DFT results

Task: estimate the PBEsol on r2SCAN+rVV10 geometries result for a (010)-oriented freestanding β-Ga₂O₃ (C2/m) film 5 cation layers thick (indices in the a, b, c = 12.2, 3.0, 5.8 Å setting, adsorbate-free) (remark: not checked against measurements; it may have no barrier to the lower form; only metastable).
Answer: surface energy (mean of both faces) 1.56 J/m2, energy relative to the bulk β (C2/m) phase 673.8 meV per cation and magnitude of the difference between its faces' vacuum levels 0.73 eV

Q: What does r2SCAN on r2SCAN+rVV10 geometries give for a vacuum-separated Hf₀.₅Zr₀.₅O₂ (1̄11) slab containing 5 cation layers and constructed from the monoclinic structure (space group P21/c) (hafnium and zirconium occupying alternate planes, 2 H₂O added to each face of the 44 Å² cell) (remark: the same calculation in r2SCAN+rVV10 missed its lab check)?
A: The surface energy (mean of both faces, relative to the crystal and free H2O at 0 K) is 0.21 J/m2 and the energy change from the bare film (per H2O taken up, negative if favorable) is -1.351 eV.

Task: estimate the one-shot HSE06 on r2SCAN+rVV10 orbitals and geometries result for a substrate-free ZrO₂ film with a thickness of 4 cation layers, cut parallel to the (100) plane of the polar Pca21 crystal (polar c axis, optimized in-plane lattice constants, as-cut surface areas used, unpassivated) (remark: not checked against measurements).
Answer: surface energy (mean of both faces) 1.70 J/m2, energy relative to the bulk monoclinic (P21/c) phase 746.8 meV per cation and energy of the crystal that it was cut from relative to the bulk monoclinic (P21/c) phase 62.4 meV per cation

Task: estimate the rev-vdW-DF2 result for the (010) surface plane of HfSi (Pnma) (axes: 6.9 × 3.8 × 5.2 Å) (remark: not checked against measurements).
Answer: surface energy 2.06 J/m2

Q: What does PBEsol on r2SCAN+rVV10 geometries give for a freestanding (100)-oriented brookite (Pbca) TiO₂ film 6 cation layers thick (1 oxygen per 28 Å² of each face exchanged for 2 chlorine apiece, indices for lattice parameters 9.2, 5.4 and 5.1 Å) (remark: not checked against measurements)?
A: The surface energy (mean of both faces, relative to the crystal and free HCl and H2O at 0 K) is 0.64 J/m2, the energy change from the bare film (per O replaced by 2 Cl, taking up HCl and giving off H2O, negative if favorable) is -0.639 eV and the magnitude of the difference between its faces' vacuum levels is 0.00 eV.

Task: estimate the r2SCAN+rVV10//rev-vdW-DF2 result for the (102) surface plane of RhSi (Pnma) (outer planes as cut: Si/Rh/Rh/Si at depths of 0.0/0.6/1.1/1.7 Å, axes: 5.6 × 3.1 × 6.4 Å) (remark: not checked against measurements).
Answer: surface energy 2.90 J/m2

Task: estimate the one-shot HSE06 on r2SCAN+rVV10 orbitals and geometries result for a substrate-free HfO₂ film with a thickness of 8 cation layers, cut parallel to the (110) plane of the polar Pca21 crystal (polar axis ∥ c, double-sided H₂O adsorption at 3 per 36 Å² per face) (remark: the same calculation in r2SCAN+rVV10 missed its lab check).
Answer: surface energy (mean of both faces, relative to the crystal and free H2O at 0 K) -0.27 J/m2 and energy change from the bare film (per H2O taken up, negative if favorable) -1.474 eV

Task: estimate the rev-vdW-DF2 result for the (102) surface plane of Al₃Ti (I4/mmm) (axes: 3.8 × 3.8 × 8.6 Å) (remark: not checked against measurements).
Answer: surface energy 2.07 J/m2

Task: estimate the LDA on r2SCAN+rVV10 geometries result for the 12-cation-layer α-Al₂O₃(101̄0) slab (corundum, R3̄c) in vacuum (indexing cell 4.8 Å × 4.8 Å × 13.0 Å, NH₃ uptake of 2 per 62 Å² per side) (remark: not checked against measurements).
Answer: surface energy (mean of both faces, relative to the crystal and free NH3 at 0 K) 1.39 J/m2, energy relative to the bulk α (corundum, R-3c) phase and free NH3 at 0 K 222.3 meV per cation and energy change from the bare film (per NH3 taken up, negative if favorable) -2.324 eV

Q: What does RPBE//rev-vdW-DF2 give for the (100) surface plane of TiSi (Pnma) (outer planes as cut: Ti/Si/Si/Ti at depths of 0.0/0.9/1.4/2.3 Å, axes: 6.5 × 3.6 × 5.0 Å) (remark: not checked against measurements)?
A: The surface energy is 2.19 J/m2.

Q: What does LDA on r2SCAN+rVV10 geometries give for a wurtzite GaN (101̄0) slab model (space group P63mc, 6 cation layers, no substrate) (-2% in-plane biaxial strain, unpassivated) (remark: not checked against measurements)?
A: The surface energy (mean of both faces, relative to the equally strained crystal) is 2.06 J/m2, the energy relative to the bulk wurtzite (P63mc) phase without strain is 343.0 meV per cation, the energy of the equally strained crystal that it was cut from relative to the bulk wurtzite (P63mc) phase without strain is 3.1 meV per cation and the magnitude of the difference between its faces' vacuum levels is 0.00 eV.

Task: estimate the r2SCAN+rVV10//rev-vdW-DF2 result for the (10-10) surface of Pd2Si (P-62m) (outer planes as cut: Pd2Si/Pd/Si/Pd at depths of 0.0/1.5/1.9/2.2 Å) (remark: not checked against measurements).
Answer: surface energy 1.83 J/m2